r²SCAN+U run on pyrochlore Mn₂O₇Y₂ finished: bulk modulus B = 205 GPa
r²SCAN+rVV10 run on Cs₂P₂Sn (#72) finished: average volume per atom = 36.6 Å³/atom
r²SCAN run on Cu₃Ge₁₅O₂₆ (#6) finished: magnetic moment per atom = 0.00 μ_B/atom
r²SCAN+D4 run on AsSe₄Te (110) surface (#12) finished: surface energy σ = 0.20 J/m2
r²SCAN+D4 run on hexagonal HgO (#152) finished: magnetic moment per atom = 0.00 μ_B/atom
r²SCAN run on Cu3Zn2Ga (P3m1) finished: plasma frequency along the a axis = 3.87 eV, ωp (E ∥ b) = 3.87 eV, plasma energy along the c direction = 4.35 eV
r²SCAN+U run on AcO₄V (#14) finished: heat of formation = -3.25 eV/atom
r²SCAN run on LaRu₂Si₂ (#139) finished: modulus of rigidity (G) = 80 GPa, E = 197 GPa
r²SCAN run on C₇Mo₄Ti₃ (#166) finished: average volume per atom = 10.1 Å³/atom
r²SCAN run on FeIn (#123) finished: computed bandgap = 0.00 eV
r²SCAN run on C₂HfN₅NdSi₄ (#9) finished: average volume per atom = 11.5 Å³/atom
r²SCAN run on PdGeSe (Pca21) finished: density = 7.62 g/cm^3, decomposition energy (negative if stable) = 5 meV per atom, atomization energy per atom = 3.94 eV/atom, total density of states (TDOS) at EF = 0.02 per eV per atom